Simulation summary

## A15 trimolybdenum silicide (No. 223), In-on-Si substitution (InSi), 12.5% In
HSE06 results
density of states N(E) averaged over approximately E_F ± 0.4 eV: 0.389 states/eV per atom

## triclinic Bi3SbS2Te4 (No. 1)
HISS results
calculated maximum gap around the Fermi energy: 0.818 eV
calculated E_LUMO − E_HOMO: 0.818 eV

## PrCrO4 (I41/amd)
PBEsol results
net spin moment: 0.50 Bohr magnetons per atom

## tetragonal Hf2Pd2Cu2InGa (No. 115), neutral interstitial N (N(i)), 32-atom cell, from the pure elements
r2SCAN results
formation energy E_f: -0.25 eV

## BaPdCuGa2 (P4/nmm), (110) surface, 4.4 Å film
r2SCAN results
remark: doubtful
workfunction: 2.82 eV

## tetragonal Y4TaN5 (yttrium tantalum nitride) (No. 79), (110) face, 21.1 Å film
PET-OMat-S (machine-learned potential) results
surface energy per unit area: 1.40 J/m^2

## tetragonal YScSe2 (yttrium scandium selenide) (No. 123), Te-on-Se substitution (TeSe) (next to 2 Sc and 4 Y), 1 in 16
r2SCAN results
substitutional energy: 1.34 eV

## trigonal Cd4Hg2Se3Te3 (No. 156), Ag-on-Hg substitution (AgHg) (next to 1 Se and 3 Te), 1 in 6
PBEsol results
remark: doubtful: the moment doesn't fit the electron count, so bands are partly filled on this k-mesh
total spin moment per cell: 0.550 μB
maximum local spin moment: 0.058 μB